Computed values

Calculations on the gas-phase reaction Al(C2H5)2(acac) → Al(C2H5)2 + acac (acac: acetylacetonate) with r2SCAN-D4//PBE0-D3(BJ) (remark: not checked against measurements) yield a ΔrH(298 K) of 564.3 kJ/mol.

Calculations on the gas-phase reaction cyclo[CH(SiI3)CHCHCHCH] → cyclo[CHCHCHCHCHI] + SiI2 with RPBE//PBE0-D3(BJ) (remark: not checked against measurements) yield a ΔrH(298 K) of 209.3 kJ/mol.

With r2SCAN-D4//PBE0-D3(BJ), we obtain for the gas-phase reaction In(OiPr)3 + NH3 → In(NH2)(OiPr)2 + iPrOH (remark: not checked against measurements) a ΔH_rxn at 298 K of 31.2 kJ/mol.

With ωB97M(2)//PBE0-D3(BJ), we obtain for the gas-phase reaction WBr5 + SiH4 → WHBr4 + SiH3Br (remark: not checked against measurements; spin-orbit coupling is treated only roughly) a ΔH_rxn at 298 K of 11.3 kJ/mol.

With PW6B95-D3(BJ)//ωB97X-D3(BJ), we obtain for the gas-phase ligand exchange HfCl4 + Si2H6 → HfHCl3 + SiH3SiH2Cl (remark: not checked against measurements) a ΔrH(298 K) of 114.4 kJ/mol.

With CCSD(T)//PBE0-D3(BJ), we obtain for the gas-phase reaction ZrF3 → ZrF2 + F (remark: not checked against measurements; a ground state's spin is unsure) a ΔrH(298 K) of 673.7 kJ/mol.

Calculations on the gas-phase reaction HfCl4 + SiH3OSiOSiH3 → Hf(SiCl(OSiH3)2)Cl3 (second reactant: a molecular model of a twofold Si, which is a silylene; surface modeled: silica) with PBE0-D3(BJ)//ωB97X-D3(BJ) (remark: not checked against measurements) yield a ΔrH(298 K) of -53.4 kJ/mol.

Calculations on the gas-phase oxidative addition Ru(PhEt) + H2O → RuH(PhEt)(OH) (PhEt: ethylbenzene) with r2SCAN-D4//ωB97X-D3(BJ) (ωB97X-V for some structures) (remark: the same calculation in ωB97M-V missed its lab check on transition metals' reaction enthalpies) yield a ΔrH(298 K) of -190.7 kJ/mol.

Calculations on the gas-phase reaction MoO2Br2 + Si(OCH3)(OSiH3)3 → MoO(OSi(OSiH3)3)(CH3O)Br2 (second reactant: a molecular model of a methoxy group; surface modeled: silica) with r2SCAN-D4//ωB97X-D3(BJ) (remark: not checked against measurements) yield a ΔrH(298 K) of -62.1 kJ/mol.

Calculations on the gas-phase reaction Ta(CH3)3Cl2 → Ta(CH2)(CH3)Cl2 + CH4 with RPBE//PBE0-D3(BJ) (remark: not checked against measurements) yield a ΔrH(298 K) of 25.6 kJ/mol.

With r2SCAN+rVV10//PBE0-D3(BJ), we obtain for the gas-phase reaction Al(N(CH3)2)2Cp → AlCp + CH3N(CH3)N(CH3)CH3 (remark: not checked against measurements) a ΔrH(298 K) of 278.4 kJ/mol.

With ωB97M(2)//PBE0-D3(BJ), we obtain for the gas-phase reaction Hf(NiPr2)4 → HfH(NiPr2)3 + iPrN=CMe2 (remark: not checked against measurements) a ΔH_rxn at 298 K of 136.3 kJ/mol.

With CCSD(T)//PBE0-D3(BJ), we obtain for the gas-phase reaction IrCp(chd) + H2 → IrH(chd) + CpH (chd: 1,3-cyclohexadiene) (remark: not checked against measurements) a ΔH_rxn at 298 K of 248.3 kJ/mol.

Calculations on the gas-phase reaction MoOBr2 → MoBr2 + O with r2SCAN-D4//PBE0-D3(BJ) (remark: not checked against measurements) yield a ΔrH(298 K) of 657.0 kJ/mol.

Calculations on the gas-phase reaction In(OtBu)3 → In(OH)(OtBu)2 + Me2C=CH2 with ωB97M(2)//PBE0-D3(BJ) (remark: not checked against measurements) yield a ΔH_rxn at 298 K of 70.0 kJ/mol.

Calculations on the gas-phase reaction BMe2(NMe2) → BHMe2 + MeN=CH2 with PBE0-D3(BJ) (remark: not checked against measurements) yield a ΔH_rxn at 298 K of 238.7 kJ/mol and an entropy change of the reaction at 298 K and 1 bar of 177 J/(mol K).

With PW6B95-D3(BJ)//ωB97X-D3(BJ), we obtain for the gas-phase abstraction Cu(acac)2 + OH → Cu(CH3C(O)CHC(CH2)O)(acac) + H2O (acac: acetylacetonate) (remark: the same calculation in ωB97M-V missed its lab check on transition metals' reaction enthalpies) a ΔrH(298 K) of -98.3 kJ/mol.

Calculations on the gas-phase reaction Ru(MeCp)(dmpd) + H2 → Ru(MeCp)H + Hdmpd (dmpd: 2,4-dimethylpentadienyl) with PBE0-D3(BJ) (remark: not checked against measurements) yield a ΔH_rxn at 298 K of 272.2 kJ/mol and an entropy change of the reaction at 298 K and 1 bar of 110 J/(mol K).

With CCSD(T)//PBE0-D3(BJ), we obtain for the gas-phase reaction AlH2Br → AlH + HBr (remark: not checked against measurements) a ΔH_rxn at 298 K of 270.7 kJ/mol.

With r2SCAN-D4//PBE0-D3(BJ), we obtain for the gas-phase reaction CH2F2 → CH2F + F (remark: not checked against measurements) a ΔrH(298 K) of 481.0 kJ/mol.

With r2SCAN-D4//ωB97X-D3(BJ), we obtain for the gas-phase protolysis NiCp2 + N2H4 → Ni(NH2NH)Cp + CpH (remark: the same calculation in ωB97M-V missed its lab check on transition metals' reaction enthalpies) a ΔrH(298 K) of 86.8 kJ/mol.

With RPBE//PBE0-D3(BJ), we obtain for the gas-phase reaction Rh(cod)Cp → Rh(cyclo[CH2CH2CHCHCH2CHCHCH])Cp + H (cod: 1,5-cyclooctadiene) (remark: not checked against measurements) a ΔrH(298 K) of 336.7 kJ/mol.

Calculations on the gas-phase reaction SiCl3N(C(CH3)(NCH(CH3)2))(CH(CH3)2) → SiCl3NHCH(CH3)2 + CH3CH(CH3)NCCH2 with PBE0-D3(BJ) (remark: not checked against measurements) yield a ΔrH(298 K) of 151.9 kJ/mol and a ΔrS(298 K, 1 bar) of 216 J/(mol K).

With ωB97M-V//PBE0-D3(BJ), we obtain for the gas-phase reaction PH2Et → PH + C2H6 (remark: not checked against measurements) a ΔH_rxn at 298 K of 200.2 kJ/mol, a reaction Gibbs energy, ΔrG, at T = 298 K and p = 1 bar of 160 kJ/mol, a reaction Gibbs energy, ΔrG, at T = 500 K and p = 1 bar of 133 kJ/mol and a reaction Gibbs energy, ΔrG, at T = 700 K and p = 1 bar of 106 kJ/mol.